{"compound": "diamond cubic silicon", "space_group": "Fd-3m, No. 227", "system": "Ge_Si-v_Si associate, μ_tot(q = 0) = 0 μB, μ_tot(q = -1) = 1 μB, q = -1 in a metastable atomic configuration", "method": "HSE06", "remark": "the spin is unsure", "ΔQ in the one-dimensional configuration coordinate diagram (0/-1) [amu^½ Å]": 3.06, "maximum atomic displacement between charge states 0 and -1 [Å]": 0.24}